Formula; Symmetry; System; Functional; Remark; Result
silicon (Si); Fd-3m, No. 227; ordered alloy with Bi on 1 of 16 Si sites, neutral Si15Bi supercell, space group F-43m, uniaxial tension along [111], all other stress components relaxed; r2SCAN; -; "ε_trans (⊥ load, ⊥ [1-10]) at ε_axial = +1% -0.2 %; ε_trans (⊥ load, ⊥ [1-10]) at ε_axial = +2.5% -0.6 %; ε_trans (⊥ load, ⊥ [1-10]) at ε_axial = +5% -1.1 %; ε_trans (⊥ load, ⊥ [1-10]) at ε_axial = +7.5% -1.4 %; ε_trans (⊥ load, ⊥ [1-10]) at ε_axial = +10% -1.6 %; ε_trans (⊥ load, ⊥ [1-10]) at ε_axial = +12.5% -1.8 %"
AlN; P63mc; ordered alloy with Sc on 1 of 4 Al sites, wurtzite structure, neutral Al3ScN4 cell of symmetry P3m1, Sc fills whole (0001) planes, in tension along [0001], other stresses relaxed; r2SCAN; -; "ε_trans (⊥ load, ⊥ [2-1-10]) at ε_axial = +1% -0.3 %; ε_trans (⊥ load, ⊥ [2-1-10]) at ε_axial = +2.5% -0.6 %; ε_trans (⊥ load, ⊥ [2-1-10]) at ε_axial = +5% -1.1 %; ε_trans (⊥ load, ⊥ [2-1-10]) at ε_axial = +7.5% -1.4 %; ε_trans (⊥ load, ⊥ [2-1-10]) at ε_axial = +10% -1.7 %; ε_trans (⊥ load, ⊥ [2-1-10]) at ε_axial = +12.5% -1.9 %"
molybdenum (Mo); Im-3m, No. 229; uniaxial tension along [111] superimposed on a constant hydrostatic tensile stress of 2 GPa, other stress components relaxed, stress and strain relative to the hydrostatic state; r2SCAN; -; "lateral strain ε_lat parallel to [1-10] at 1% axial extension -0.3 %; lateral strain ε_lat parallel to [1-10] at 2.5% axial extension -0.8 %; lateral strain ε_lat parallel to [1-10] at 5% axial extension -1.6 %; lateral strain ε_lat parallel to [1-10] at 7.5% axial extension -2.3 %; lateral strain ε_lat parallel to [1-10] at 10% axial extension -3.0 %; lateral strain ε_lat parallel to [1-10] at 12.5% axial extension -3.6 %"
indium phosphide (InP); F-43m, No. 216; under uniaxial tension along [210], all other stress components relaxed; r2SCAN; -; ε_trans (⊥ load, ⊥ [001]) at ε_axial = +27.5% 1.1 %
GaAs; F-43m; ordered alloy with C on 1 of 8 Ga sites, neutral Ga7CAs8 cell of symmetry F-43m, in tension along [111], other stresses relaxed; r2SCAN; "the structure may change to another form before the highest stress; run without spin, though a magnetic state lies lower at the highest stress"; "lateral strain ε_lat parallel to [1-10] at 11.6% axial extension -1.6 %; lateral strain ε_lat parallel to [1-10] at 11.9% axial extension -1.7 %; lateral strain ε_lat parallel to [1-10] at 12.5% axial extension -1.6 %; lateral strain ε_lat parallel to [1-10] at 15% axial extension -1.7 %; lateral strain ε_lat parallel to [1-10] at 17.5% axial extension -1.7 %; lateral strain ε_lat parallel to [1-10] at 20% axial extension -1.8 %"
gallium nitride (GaN); P63mc, No. 186; wurtzite phase, under uniaxial tensile stress in the [0001] direction; r2SCAN; -; "lateral strain ε_lat parallel to [2-1-10] at 1% axial extension -0.2 %; lateral strain ε_lat parallel to [2-1-10] at 2.5% axial extension -0.4 %; lateral strain ε_lat parallel to [2-1-10] at 5% axial extension -0.8 %; lateral strain ε_lat parallel to [2-1-10] at 7.5% axial extension -1.1 %; lateral strain ε_lat parallel to [2-1-10] at 10% axial extension -1.2 %; lateral strain ε_lat parallel to [2-1-10] at 12.5% axial extension -1.3 %"
tungsten disilicide (WSi2); I4/mmm, No. 139; C11b crystal, pulled along [100], hydrostatic confining pressure held at 8 GPa, other stresses relaxed, stress and strain exclude the hydrostatic preload; r2SCAN; past the first instability in r2SCAN; "ε_trans (⊥ load, ⊥ [010]) at ε_axial = +15% -1.7 %; ε_trans (⊥ load, ⊥ [010]) at ε_axial = +16.2% -1.7 %; ε_trans (⊥ load, ⊥ [010]) at ε_axial = +17.5% -1.7 %"